Calculated properties

| Crystal | Symmetry | System | Functional | Result |
|---|---|---|---|---|
| Co4NiCu | P3m1, trigonal | - | r2SCAN | 589 nm reflectivity 64.73 %; refractive index n (λ = 589 nm) 3.088; k (589 nm) 4.279; refractive index n (λ = 193 nm) 1.452; k (193 nm) 1.621 |
| MgZr3Ir2NiZn2 | Amm2, orthorhombic | - | HSE06 | formation energy -0.64 eV atom⁻¹ |
| InCuTiCl6 | P312, trigonal | +1.5% biaxial strain in the (0001) plane | r²SCAN0 | calculated Eg (direct) 2.459 eV |
| Pd2S3 | R-3m | - | optB88-vdW | formation energy -0.35 eV atom⁻¹ |